First-principles data

Compound & Symmetry & System & Functional & Remark & Formation enthalpy [eV] \\
\hline
Ba2InTe4 & P21/m & neutral Te-on-In antisite, 28-atom supercell, elemental reference states & r2SCAN+D4 & doubtful: it includes the strain energy of another functional's geometry & 2.26 \\